| Formula | Space group | Functional | Absorptive part ε2 of the interband dielectric function averaged from 800 to 2500 nm |
|---|---|---|---|
| LaIrSi3 | I4mm | r2SCAN | 27 |
| NiMoSrP2 | I-4m2 | r2SCAN | 18 |
| Ta3C | Pmmn | r2SCAN | 32 |
| GaSc2As | Cmcm | r2SCAN | 13 |
| Co2Mg3P2 | Cmcm | r2SCAN | 20 |
| GaIn2Ca2 | C2/m | r2SCAN | 23 |
| Ru4TaZr3 | Pmmm | r2SCAN | 32 |
| ZnPtHf2 | Amm2 | r2SCAN | 36 |
| La3Ca3Ge4 | Amm2 | r2SCAN | 13 |
| Sn2Ta | I4/mcm | r2SCAN | 28 |
| Ir5Ru4Nb4 | I4/m | r2SCAN | 58 |
| SnY6As2Te3 | C2/m | r2SCAN+rVV10 | 5.1 |
| IrRh5Ta6 | Immm | r2SCAN | 20 |
| GaRu6Zr5 | Immm | r2SCAN | 25 |
| Ga3Ir4Co | I4/mmm | r2SCAN | 18 |
| Zn3Au4Cu2 | C2/m | r2SCAN | 37 |
| Ta4LaGe2 | Cmmm | r2SCAN | 33 |
| discandium carbide | P-3m1 | r2SCAN | 15 |
| PtCo3 | I4/mmm | r2SCAN | 45 |
| Er2Ru3Ge5 | Ibam | r2SCAN | 24 |
| Au12Pd5Ca2 | R-3m | r2SCAN | 26 |
| Ca2NiGa7 | P-4m2 | r2SCAN | 26 |
| BiSc3PO | P2_1/m | r2SCAN | 9.7 |
| NiNb2Ge2 | C2/m | r2SCAN | 39 |